First-principles data

Formula, Symmetry, Case, Method, Instantaneous on-site magnetic moment along a single axis from dynamical mean-field theory applied to the frontier bands [μB]
Ca₃Cr₂O₇, Cmc2₁, "u: 3.2, j: 0.47, bands: r2scan, kelvin: 600", r2SCAN+DMFT on the frontier bands at 600 K with U = 3.2 eV and J = 0.47 eV, 1.98